Task: estimate the HSE06 with spin–orbit coupling result for hole-type charge carriers in AgAs₂ (P2₁/c).
Answer: absolute Seebeck coefficient S(T = 900 K) at doping level N = 1e+18 cm⁻³ 513 μV/K, absolute Seebeck coefficient S(T = 900 K) at doping level N = 1e+19 cm⁻³ 490 μV/K, absolute Seebeck coefficient S(T = 900 K) at doping level N = 1e+20 cm⁻³ 300 μV/K and absolute Seebeck coefficient S(T = 900 K) at doping level N = 1e+21 cm⁻³ 127 μV/K

Q: What does r2SCAN with spin–orbit coupling give for electron transport in CsMo₃Se₃ (P6₃/m) (remark: The undoped crystal's own electrons and holes change the coefficient by 10 μV/K or more up to 10²⁰ per cm³ at 300 K, up to 10²⁰ at 600 K and up to 10²¹ at 900 K, and the second set's often at heavier doping and lower temperature too. Those values hang on the gap, and on giving electrons and holes the same relaxation time. r2SCAN usually makes a gap too narrow. HSE06 gives these bands a gap of 0.02 eV)?
A: The absolute Seebeck coefficient S(T = 900 K) at doping level N = 1e+18 cm⁻³ is -7 μV/K, the absolute Seebeck coefficient S(T = 900 K) at doping level N = 1e+19 cm⁻³ is -7 μV/K, the absolute Seebeck coefficient S(T = 900 K) at doping level N = 1e+20 cm⁻³ is -6 μV/K and the absolute Seebeck coefficient S(T = 900 K) at doping level N = 1e+21 cm⁻³ is -15 μV/K.

Q: What does HSE06 with spin–orbit coupling give for electron transport in Ge₂SeS (Pmc2₁)?
A: The absolute Seebeck coefficient S(T = 900 K) at doping level N = 1e+18 cm⁻³ is -708 μV/K, the absolute Seebeck coefficient S(T = 900 K) at doping level N = 1e+19 cm⁻³ is -510 μV/K, the absolute Seebeck coefficient S(T = 900 K) at doping level N = 1e+20 cm⁻³ is -314 μV/K and the absolute Seebeck coefficient S(T = 900 K) at doping level N = 1e+21 cm⁻³ is -134 μV/K.

Task: estimate the r2SCAN with spin–orbit coupling result for hole-type charge carriers in TlDySe₂ (R3̄m).
Answer: absolute Seebeck coefficient S(T = 900 K) at doping level N = 1e+18 cm⁻³ 488 μV/K, absolute Seebeck coefficient S(T = 900 K) at doping level N = 1e+19 cm⁻³ 293 μV/K and absolute Seebeck coefficient S(T = 900 K) at doping level N = 1e+20 cm⁻³ 127 μV/K

Task: estimate the HSE06 with spin–orbit coupling result for hole-type charge carriers in zinc pyrosulfate (P1̄) (remark: The holes are so heavy that they may hop rather than move in bands, which the calculation assumes).
Answer: absolute Seebeck coefficient S(T = 900 K) at doping level N = 1e+18 cm⁻³ 818 μV/K, absolute Seebeck coefficient S(T = 900 K) at doping level N = 1e+19 cm⁻³ 620 μV/K, absolute Seebeck coefficient S(T = 900 K) at doping level N = 1e+20 cm⁻³ 422 μV/K and absolute Seebeck coefficient S(T = 900 K) at doping level N = 1e+21 cm⁻³ 224 μV/K

Task: estimate the HSE06 with spin–orbit coupling result for hole-type charge carriers in Bi₃GaO₆ (Cmc2₁).
Answer: absolute Seebeck coefficient S(T = 900 K) at doping level N = 1e+18 cm⁻³ 839 μV/K, absolute Seebeck coefficient S(T = 900 K) at doping level N = 1e+19 cm⁻³ 640 μV/K, absolute Seebeck coefficient S(T = 900 K) at doping level N = 1e+20 cm⁻³ 442 μV/K and absolute Seebeck coefficient S(T = 900 K) at doping level N = 1e+21 cm⁻³ 248 μV/K

Q: What does r2SCAN with spin–orbit coupling give for electron transport in CdAlAsSe (R3m)?
A: The absolute Seebeck coefficient S(T = 900 K) at doping level N = 1e+18 cm⁻³ is -376 μV/K, the absolute Seebeck coefficient S(T = 900 K) at doping level N = 1e+19 cm⁻³ is -191 μV/K and the absolute Seebeck coefficient S(T = 900 K) at doping level N = 1e+20 cm⁻³ is -76 μV/K.

Q: What does HSE06 with spin–orbit coupling give for electron transport in Sr₂AgCuSe₂F₂ (P4̄m2)?
A: The absolute Seebeck coefficient S(T = 900 K) at doping level N = 1e+18 cm⁻³ is -482 μV/K, the absolute Seebeck coefficient S(T = 900 K) at doping level N = 1e+19 cm⁻³ is -288 μV/K and the absolute Seebeck coefficient S(T = 900 K) at doping level N = 1e+20 cm⁻³ is -119 μV/K.